{"compound": "W₄S₇Se", "space_group": "#8", "method": "GGA-PBE", "remark": "doubtful: it includes the strain energy of another functional's geometry", "formation enthalpy [eV/atom]": -0.82}
{"compound": "WMoS2Te2", "space_group": "P-6m2", "method": "DFT-LDA", "atomic volume [Å^3/atom]": 20.3}
{"compound": "BaCo₂AsPO₈", "space_group": "#146", "system": "(0001) biaxial strain, ε = -2%", "method": "GGA-PBE", "lattice strain Δd/d_0 of the (0001) planes [%]": 2.665}
{"compound": "Nb₃Mo₂CN₄", "space_group": "#38", "system": "(001) biaxial strain, ε = -1.5%", "method": "GGA-PBE", "D(E) averaged from about 0.2 eV below to about 0.2 eV above E_F [states/eV per atom]": 0.211, "energy difference ΔE with respect to the unstrained lattice [meV/atom]": 12.01, "mean biaxial stress (tension positive) [GPa]": -12.08}
{"compound": "ZrNBr", "space_group": "Pmmn", "system": "on the lattice of ZrNI", "method": "PBE+D3(BJ)", "electron effective mass m* [m0]": 0.44}
{"compound": "Cs₄TiSnCl₁₂", "space_group": "#123", "system": "under 1 GPa", "method": "GGA-PBEsol", "atomic volume [Å^3/atom]": 28.0}
{"compound": "In₂Ga₃Sb₅", "space_group": "#160", "method": "PET-MAD-S 1.6 (machine-learned potential)", "C44 [GPa]": 21.83, "Poisson's ratio (Voigt–Reuss–Hill average)": 0.266, "empirical Vickers hardness estimate [GPa]": 3.765, "longitudinal wave speed c_L in a polycrystal [km s⁻¹]": 3.755, "transverse elastic wave velocity in the polycrystal [km s⁻¹]": 2.120, "Debye temperature from elastic constants [K]": 222.6}
{"compound": "Sr2TiRuO6", "space_group": "I4/m", "system": "+3% uniaxial strain along [001], other dimensions held", "method": "r2SCAN meta-GGA", "calculated band gap [eV]": 0.00}